DFT results

| Formula | Space group | System | Method | Remark | Result | measured |
|---|---|---|---|---|---|---|
| am-InGaZnO4 | - | O atom (bonded to 1 In, 1 Ga and 2 Zn; to 2 In and 2 Zn without the defect; 3.63 Å from the defect) at an O vacancy (charge 0; the missing O was bonded to 2 In, 1 Ga and 1 Zn; nearest metals In at 2.1 Å, Zn at 2.2 Å, In at 2.3 Å, Ga at 2.4 Å and Zn at 3.3 Å) | r²SCAN | not checked against measurements; a learned potential made the glass; with the core hole its sign may differ | ΔE_B(O 1s, initial state) with respect to the pristine-film O average 0.07 eV; O 1s binding energy shift in the initial-state approximation, relative to the same atom without the defect -0.14 eV | - |
| the Ir vacancy on fcc Ir(210) | - | ideal cut | r2SCAN + transition-state theory with r2SCAN vibrations | this method missed its lab check on pure metals' adatoms; this ideal face wouldn't be stable in equilibrium | base-10 logarithm of the defect diffusion coefficient (cm²/s) parallel to [001] at 300 °C -13.1 | - |
| the gas-phase reaction Ti(vinyl)Cl3 → TiCl3 + vinyl | - | - | a collision-limit estimate on ωB97M-V//PBE0-D3(BJ) | not checked against measurements | log10 of the upper limit to the high-pressure-limit rate constant (s⁻¹) at 200 °C -7.1; log10 of the upper limit to the high-pressure-limit rate constant (s⁻¹) at 300 °C -2.7; log10 of the upper limit to the high-pressure-limit rate constant (s⁻¹) at 400 °C 0.5 | - |
| oxygen vacancy near the a-Al2O3/a-SiO2 interface | - | site in the amorphous SiO2 film, 3.0 Å off interface 2, CN = 2 (Si) | TASK | one site in one model; not converged with the cell's size; the same calculation in HSE06 missed its lab check | effective correlation energy U_eff at charge state +1 -0.54 eV | - |
| amorphous SiO2 with 4.1 OH/nm² | - | reaction O-H* + SiHCl3 → O-SiHCl2* + HCl, supercell area of 1.45 nm² | HSE06-D3(BJ)//r2SCAN+rVV10 | r2SCAN+rVV10 missed its lab check on barriers; one patch of a glass that a learned potential made; the reference surface relaxed to a lower form; the slab has a lower form | transition-state energy relative to the separated reactants 0.15 eV | - |
| the reaction NH2NH* → NHNH* + H* on W(110) | - | - | harmonic transition-state theory on optB88-vdW//rev-vdW-DF2 | the same calculation in rev-vdW-DF2 missed its lab check on barriers | lg(k_fwd/s⁻¹) at 200 °C 4.3; lg(k_fwd/s⁻¹) at 300 °C 5.9; lg(k_fwd/s⁻¹) at 400 °C 7.1; base-10 logarithm of the per-site reverse rate constant in s⁻¹ at 300 °C and unit coverages -2.5 | - |
| O-deficient site (V_O) with added N close to the a-Al2O3/a-InGaZnO4 interface | - | 0.4 Å into the a-Al2O3 from interface 2 | HSE06 | one site in one model | total spin magnetic moment (q = +1) 0.00 Bohr magnetons; shortest bond length of the N atom, to O, charge state +1 1.49 Å; IAO charge of the N atom, charge state +1 -0.64 e | - |
| bare Rh(111) surface | - | Cl atom (bonded to Ta, and to 2 Rh of the surface; one of 2 alike) of intact adsorbed TaCl5, adsorbed at a surface density of 1.01 × 10¹⁴ per cm² | r2SCAN ΔSCF on r2SCAN+rVV10 geometries | its lab check passed, but had no case like this | Cl 2p3/2 core-level binding energy (CLBE, Fermi-level reference, aligned to one measured peak) 198.71 eV | - |
| thermal ALD Mo on Mo(110), pulse sequence MoI4 → CH3CH2I → H2 | - | doses: 10 Pa for 2 s then 100 Pa for 10 s then 100 Pa for 10 s, with 5 s purges | a mean-field microkinetic model on rev-vdW-DF2 (worse than guessing on published processes) | this model missed its lab check; by-products leave only because the model's crowding weakens their binding; unlimited, CVD-like growth from an endless supply of gas | net Mo atom uptake per ALD cycle at 300 °C 2.1 atoms/nm² | - |
| loss of one H atom from surface-bound Ru(CH3CH(CH2)CH3)F4 yielding Ru(CH3C(CH2)CH3)F4 and H adsorbates on aluminum-terminated RuAl(100) | - | - | RPBE//rev-vdW-DF2 | - | activation barrier relative to the adsorbed reactant 2.41 eV | - |
| one Zn atom on free-standing monolayer 1H-WS2 with one S vacancy in the upper face | - | where it lands from above, in a periodic sheet of 80 atoms | r2SCAN+rVV10 | - | highest occupied eigenvalue aligned to the electrostatic vacuum potential on the atom's side -5.23 eV; E_LUMO vs. vacuum level on the side with the atom -4.49 eV | - |
| N dopant at the O site of amorphous In-Zn-O with cation ratio In:Zn = 2:1 | - | oxygen position formerly bound to one zinc (1.98 Å) and three indium atoms (2.12, 2.12, 2.59 Å) | DD-PBE0 | a learned potential made the glass; not checked against measurements, and a related check on crystals missed; one site in one model | energy of reaction of ½N2 with the oxygen vacancy of charge 0 to give a filled site of charge -1 (Fermi level at the bottom of the conduction band, negative if energetically favourable) -0.27 eV; energy of reaction of ½N2 with the oxygen vacancy of charge +2 to give a filled site of charge -1 (Fermi level at the bottom of the conduction band, negative if energetically favourable) 0.76 eV | - |
| β-Si3N4 | - | chromium on the silicon site (CrSi), charge 0, spin 1, about Cs symmetry, nucleus: Cr with 4 N at 1.79 to 1.84 Å, part of the defect and with the most spin | DD-PBE0 on HSE06 geometries | - | ∫(ρ↑ − ρ↓) dV over the atom's Voronoi cell 1.912 electrons | - |
| bare Al(111) surface | - | O atom (in ClMoO2; bonded to Mo, and to Al of the surface; one of 2 alike) of the adsorbed product of the step MoO2Cl2 → MoO2Cl* + Cl*, adsorbed at a surface density of 0.91 × 10¹⁴ per cm² | RPBE ΔSCF on r2SCAN+rVV10 geometries | not checked against measurements; not fully relaxed in its magnetic state; the product may have lower forms | ΔBE(O 1s) vs. O bonded to Mo in MoO2Cl2(g) (adsorbate-free surface work function Φ added) -4.50 eV | - |
| ZnO | - | cadmium on the zinc site (CdZn), charge state 0, defect concentration 1×10²⁰ cm⁻³, orientational average | PBEsol (partly with r2SCAN force constants) + T-matrix and Boltzmann transport | the same calculation in r2SCAN missed its lab check | lattice thermal conductivity κ_L at 300 K in the mass-only approximation for defect scattering 40.3 W/m-K; κ_lat at 300 K with the defect modeled as a pure force-constant perturbation 39.8 W/m-K | - |
| TaN | P-6m2 | neutral vacancy on the nitrogen sublattice (VN) | r²SCAN | not checked against measurements; may not be converged with the cell's size | formation energy relative to N2 5.17 eV | - |
| disordered RuO2/Ru(0001) with 3.8 OH nm⁻², a stand-in for ruthenium's native oxide | - | reaction MoCl5 → MoCl4* + Cl* at a full inhibitor layer of bis(dimethylamino)dimethylsilane (bound by SiMe2(NMe2)2 + H* → SiC4H12N* + C2H7N; 1.9 per nm²), A = 1.57 nm², P = 10 Pa | transition-state theory on rev-vdW-DF2//r2SCAN+rVV10 | not checked against measurements; from a constrained structure, not a true saddle; its electronic state is in doubt; one patch of a glass that a learned potential made; other bonds change too; with estimated vibrations | decadic logarithm of the reverse reaction rate constant, k in s⁻¹, at 400 °C 10.3 | - |
| F on O's site in amorphous In2O3 | - | charge -1, as a fluoride ion, with two electrons trapped near it, with F bonded to In at 2.13 Å, In at 2.41 Å | r²SCAN | a learned potential made the glass; the ion has left its site, so it's more like an interstitial near a neutral vacancy; in a larger cell the conduction band may take its electrons | highest harmonic vibrational frequency of the defect atoms (host fixed) 368 cm^-1; Bader effective charge of that F -0.79 e | - |
| gas-phase abstraction Pt(CH3)2(cod) + Cl → Pt(CH2)(CH3)(cod) + HCl | - | cod: 1,5-cyclooctadiene | ωB97X-D3(BJ) | - | C–H bond distance (reacting bond, first reactant) 1.10 Å; Mayer's bond order for the reacting carbon-hydrogen bond in the first-listed reactant 0.96; atomic charge of Pt in the first reactant from Hirshfeld population analysis 0.36 e; reaction-centre C charge in the first reactant by Hirshfeld partitioning -0.27 e | - |
| tetragonal (P42/nmc) HfO2 with Mg on 9.38% of the cation sites and compensating vacancies on 4.69% of the O sites | - | stress-free, one quasi-random Hf29Mg3O61 cell | HSE06 | not checked against measurements; the tetragonal cell is distorted, and is tetragonal only on average; nearer to cubic than to tetragonal | minimum pseudocubic lattice parameter 5.081 Å; intermediate axis length of the pseudocubic unit cell 5.084 Å; largest pseudocubic lattice parameter 5.103 Å | - |
| TaSi2 | P6422 | (10-10)-oriented surface, outer planes as cut: Si2/Ta/Si2/Si at depths of 0.0/0.7/1.3/2.0 Å | r2SCAN+rVV10//rev-vdW-DF2 | not checked against measurements | vacuum work function 4.75 eV | TaSi2 (P6222): work function 4.71 eV (298 K) |
| bare, unpassivated (0001) surface of the α polymorph of Al2O3 | - | C atom (in C4H12NSi; bonded to 3 H and Si; C-Si 1.84 Å) of the adsorbed product of the step SiMe2(NMe2)2 → SiMe2(NMe2)* + NMe2*, adsorbed at a surface density of 0.73 × 10¹⁴ per cm² | r2SCAN ΔSCF on r2SCAN+rVV10 geometries | not checked against measurements; the product may have lower forms | C 1s core-level shift with respect to C bound to 3 H and Si in gaseous bis(dimethylamino)dimethylsilane -1.01 eV; initial-state component of the C 1s chemical shift with respect to C with one Si and 3 H neighbours in bis(dimethylamino)dimethylsilane vapour -0.07 eV; C 1s core-level shift due to final-state relaxation (reference: carbon attached to 3 H and one Si in an isolated SiMe2(NMe2)2 molecule) -0.94 eV | - |
| grain-boundary Zr in fcc Cu, S11 (113)[1-10] symmetric tilt boundary | - | solute concentration at the boundary of 1 atom/0.85 nm² | r²SCAN | not checked against measurements | energy change on moving the solute from a substitutional site in bulk Cu to the free-surface site where cleavage leaves it -0.20 eV | - |
| amorphous oxide of In and Ga in the atomic ratio 1:5 | - | Ga atom (bonded to 5 O; 3.20 Å from the defect) at interstitial H (charge -1; as a hydroxyl; nearest metals Ga at 2.3 Å, Ga at 2.4 Å, In at 2.6 Å, Ga at 2.8 Å and Ga at 3.0 Å) | r²SCAN | not checked against measurements; a learned potential made the glass; metals trap two of the electrons, and in HSE06 such forms are almost never as stable as charge +1; without the cell's charged background, about 0.2 eV higher per unit of positive charge; with the core hole its sign may differ | ΔE_B(Ga 1s, initial state) with respect to the pristine-film Ga average -0.43 eV; Ga 1s binding energy shift in the initial-state approximation, relative to the same atom without the defect 0.07 eV | - |
| ordered Hf0.5Zr0.5O2 | Pc | oxygen-oxygen pair (O_{i}–O_{i}), polar orthorhombic phase, Hf and Zr in alternate (001) planes, charge +1, spin 1/2, about C1 symmetry, nucleus: O with 2 Zr at 2.07 to 2.18 Å and 1 Hf at 2.08 Å, 2.64 Å from the atom with the most spin | r2SCAN on HSE06 geometries | this charge is never the stable one; in a test radical the isotropic part was over 25% off the all-electron value | Fermi contact hyperfine coupling a_iso of ¹⁷O -5.46 MHz; ¹⁷O dipolar hyperfine coupling T (A∥ = a_iso + 2T) -4.05 MHz | - |
| bare monoclinic HfO2(-111) | - | surface Hf atom (bonded to 6 O, and to N of the adsorbate; 1.2 Å below the adsorbate-free surface's top heavy atom) beside reacted SiMe2(NMe2)2 (split into C4H12NSi (on Hf and O) and C2H6N (on Hf)), coverage 0.76 per nm² | PBEsol ΔSCF on r2SCAN+rVV10 geometries | its lab check passed, but had no case like this; its calibration, in a metal, may not carry over; other products may be lower; less sure for a transition metal in a compound | BE(Hf 4f7/2) relative to E_vac of the surface prior to adsorption (single-line experimental calibration) 20.71 eV | - |
| reaction O2* → 2 O* on Ru(0001) precovered with 1.3 dmbd per nm² | - | 1.59 nm² cell, dmbd: 2,3-dimethylbutadiene | harmonic transition-state theory on r2SCAN+rVV10//rev-vdW-DF2 | the same calculation in rev-vdW-DF2 missed its lab check on clean surfaces' barriers; an adsorbed state may be short-lived | lg(k_fwd/s⁻¹) at 200 °C 12.5; lg(k_fwd/s⁻¹) at 300 °C 12.6; lg(k_fwd/s⁻¹) at 400 °C 12.7 | - |
| an isolated pair of neutral Si and Mn atoms | - | lowest electronic state found, spin-unrestricted | scalar-relativistic r2SCAN | - | ⟨S^2⟩ at 1.6 Å separation 4.02; ⟨S^2⟩ at 1.8 Å separation 4.47; ⟨S^2⟩ at 2 Å separation 4.97 | - |
| hydroxylated monoclinic ZrO2(-111), with 4.5 bridging OH per nm² | - | O atom (bonded to C, and to Zr of the surface; accepting an H bond from O) of intact adsorbed acetylacetone (enol), coverage 0.75 per nm² | PBEsol ΔSCF on r2SCAN+rVV10 geometries | its lab check passed, but had no case like this; at best metastable, as a reacted form is lower; a bond of the surface opens | BE(O 1s) relative to E_vac of the surface prior to adsorption (single-line experimental calibration) 536.06 eV; XPS chemical shift of O 1s from the substrate component 1.23 eV | - |
| ligand substitution in aqueous medium ([Ti(OH)4(H2O)2] + C6H8O7 ⇄ [Ti(C6H5O7)(OH)(H2O)2] + 3 H2O) | - | ligand, in any protonation state: citrate | ωB97M-V/C-PCM//B3LYP-D4 with no outer waters | not checked against measurements, and ωB97M-V/SMD's mean absolute error on binding constants is 8.1 log units | log10(K_eq) at T = 25 °C 12.5 | - |
| the reaction Ti(N(CH3)2)2Cl2* + SiH3* → Ti(N(CH3)2)2Cl* + SiH3Cl* on Si-terminated C54-TiSi2(111) | - | - | harmonic transition-state theory on r2SCAN+rVV10//rev-vdW-DF2 | the same calculation in rev-vdW-DF2 missed its lab check on barriers; a pose with a barely broken bond is lower | base-10 logarithm of the per-site reverse rate constant in s⁻¹ at 300 °C and unit coverages 7.8 | - |
| the gas-phase dissociative electron attachment e⁻ + CFBr3 → CBr3⁻ + F | - | - | CCSD(T)//ωB97X-D3(BJ) | not checked against measurements | E_th (thermochemical, 0 K) 2.02 eV | - |